DFT results

| Compound | Symmetry | Case | Theory | Remark | Computed band gap [eV] | experiment |
|---|---|---|---|---|---|---|
| cubic CdF2 | - | - | GW (G0W0@HSE06) | - | 6.45 | band gap = 8.0 eV (approximate value) |
| Cs2P2SO5 | Imm2 | +2% biaxial strain in the (001) plane | HSE06 | - | 5.55 | - |
| Cd3HgZn2Te6 | Cm | +3% biaxial strain in the (100) plane, other dimensions held | HSE06 | - | 1.08 | - |
| LiIrSe2 | P-3m1 | - | TPSSh | - | 1.46 | - |
| KZn4P2As | P4/mmm | on the lattice of RbZn4P2As | DD-r2SCANH | - | 1.17 | - |
| Y2W2Se9 | P-1 | - | HISS | - | 0.78 | - |
| InGa4P2As3 | R3m | at 3 GPa | DD-r2SCANH | - | 1.72 | - |
| Zn2STe | P3m1 | - | LDA | doubtful: the gap is so narrow that the bands may be crossed or inverted | 0.12 | ZnS0.5Te0.5 (alloy): band gap = 2.36 eV |
| Pt3Au6ZnHg2 | Cmm2 | +2% biaxial strain in the (100) plane, other dimensions held | r2SCAN+SOC | - | 0.00 | - |
| Ga4PAs2Sb | P-42m | - | WC | doubtful: the gap is so narrow that the bands may be crossed or inverted | 0.04 | - |
| Rb2TiCl6 | R-3 | on the lattice of Rb2ZrCl6 | HSE06 | - | 3.65 | - |
| HfTiGe2O8 | I-4 | on the lattice of HfZrGe2O8 | HSE06 | - | 4.10 | - |